## VCrB<sub>3</sub> in Cmcm
r²SCAN results
volume: 8 Å³ per atom

## KHg<sub>4</sub>Ga<sub>5</sub>S<sub>12</sub> in P1
r²SCAN results
volume: 24 Å³ per atom

## Sc<sub>3</sub>Zr<sub>6</sub>C<sub>8</sub> in R3
r²SCAN results
volume: 14 Å³ per atom

## Pt2Zn in Pmma
PBEsol results
volume: 14 Å³ per atom

## Ta4FeCo3Ge4 in P-43m
r²SCAN results
volume: 15 Å³ per atom

## MgAlHf2N4 in P4/mmm
r²SCAN results
volume: 11 Å³ per atom

## Mg<sub>2</sub>FeMoN<sub>4</sub> in Pc
r²SCAN results
volume: 12 Å³ per atom

## W<sub>9</sub>TeO<sub>30</sub> in P2<sub>1</sub>
HSE06 results
volume: 14 Å³ per atom

## Li2CaHf2N4 in R-3m
r²SCAN results
volume: 11 Å³ per atom

## CoTi<sub>2</sub>Ta<sub>3</sub>O<sub>12</sub> in Cmmm
r²SCAN results
volume: 11 Å³ per atom

## Hf<sub>6</sub>MnOs<sub>5</sub> in Immm
r²SCAN results
volume: 17 Å³ per atom

## Li<sub>12</sub>Ge<sub>2</sub>S<sub>5</sub> in R-3m
r2SCANh results
volume: 16 Å³ per atom